DFT results

r2SCAN run on Ba2ClN (R-3m, #166) finished: lowest optical phonon at the zone centre (negative if imaginary) = 65.33 cm⁻¹, mean lattice thermal conductivity at 300 K = 1.393 W/(m K), lattice thermal conductivity across the c axis at 300 K = 1.583 W/(m K), lattice thermal conductivity along the c axis at 300 K = 1.013 W/(m K), mean lattice thermal conductivity at 300 K with a single isotope of each element = 1.397 W/(m K)
PET-MAD-S 1.6 (machine-learned potential) run on HgPbSTe (Cm, #8) finished: lowest optical phonon at the zone centre (negative if imaginary) = -55.42 cm⁻¹
r2SCAN run on Pt3Al (Pm-3m), -2.25% uniaxial strain along [111], other dimensions held finished: lowest optical phonon at the zone centre (negative if imaginary) = 101.2 cm⁻¹
r2SCAN run on CaGeIn4Se8 (R3m, #160), cell parameters taken from CaGeIn4S8 (remark: doubtful: a control may not isolate what it is meant to, or may not be quite as described) finished: lowest optical phonon at the zone centre (negative if imaginary) = 26.31 cm⁻¹
PET-OMat-S (machine-learned potential) run on PdB (Cmcm) (remark: doubtful: it relaxed to a cell whose proportions differ from the given one's by over 8%) finished: lowest optical phonon at the zone centre (negative if imaginary) = -103.1 cm⁻¹
r2SCAN run on bismuth oxytelluride (I4/mmm, #139), uniaxial [001] strain of +2% finished: lowest optical phonon at the zone centre (negative if imaginary) = 19.71 cm⁻¹
r2SCAN+rVV10 run on Br2CdFTl (P2_1/m, #11), +0.5% equibiaxial strain in (001) finished: lowest optical phonon at the zone centre (negative if imaginary) = 35.98 cm⁻¹
HSE06 run on MoNbP3V (R3, #146), -1.6% equibiaxial strain in (0001) finished: lowest optical phonon at the zone centre (negative if imaginary) = 217.2 cm⁻¹
r2SCAN run on MoNi (Pmma, #51), cell parameters taken from MoPt finished: lowest optical phonon at the zone centre (negative if imaginary) = 17.12 cm⁻¹
HSE06 run on CuV5 (Cmmm, #65) finished: lowest optical phonon at the zone centre (negative if imaginary) = 140.9 cm⁻¹
r2SCAN run on BiHf2NaO6 (R3, #146), uniaxial ε_[11-20] = +3%, ε_⊥ = 0 finished: lowest optical phonon at the zone centre (negative if imaginary) = 81.54 cm⁻¹, mean electronic relative permittivity = 4.554, long-wavelength refractive index (mean over directions) = 2.134
PET-OMat-S (machine-learned potential) run on Cu3Au-type Mn3Pt finished: lowest optical phonon at the zone centre (negative if imaginary) = 132.6 cm⁻¹
PET-OMat-S (machine-learned potential) run on CdPb3S5Sn (R3m, #160), uniaxial [0001] strain of -0.5% finished: lowest optical phonon at the zone centre (negative if imaginary) = 31.14 cm⁻¹
PBEsol run on Ti3InB (Pm-3m) finished: lowest optical phonon at the zone centre (negative if imaginary) = 151.5 cm⁻¹, electron-phonon coupling constant λ = 0.417, electrons' mean free path at 300 K = 2.754 nm
HSE06 run on C3SSe2Y6 (C2/m, #12), at 3 GPa finished: lowest optical phonon at the zone centre (negative if imaginary) = 129.1 cm⁻¹
HSE06 run on B2GaInSb4 (Amm2, #38) finished: lowest optical phonon at the zone centre (negative if imaginary) = 31.64 cm⁻¹